crystal	space group	theory	remark	alloy formation enthalpy from the Pm-3m parent compounds Ni3Ge and Ni3Pb [meV atom⁻¹]
nickel lead germanide (Ni9PbGe2)	P-3m1, #164	HSE12	doubtful: it includes the strain energy of another functional's geometry	35.60
nickel lead germanide (Ni9Pb2Ge)	P-3m1, #164	HSE06 hybrid DFT	doubtful: it includes the strain energy of another functional's geometry	26.79